At the r²SCAN level, the recoil ejection of NH from the surface of β-Si₃N₄(0001) with 6.0 F per nm² alongside 6.0 NH per nm² (kick 25° from the outward normal at a random open azimuth to the group NH as a whole, which has 2 N-Si bonds to the surface and whose N lies 1.32 Å below the highest atom, 1.50 nm² cell at 0 K) shows a mean length of its N-Si bonds to the surface (before the kick) of 1.70 Å, a N-H bond length within the group (before the kick) of 1.02 Å, a total Bader charge of the group (before the kick) of -1.51 e, a Bader charge of the kicked N (before the kick) of -1.98 e and a mean Bader charge of the Si bonded to it (before the kick) of 3.10 e.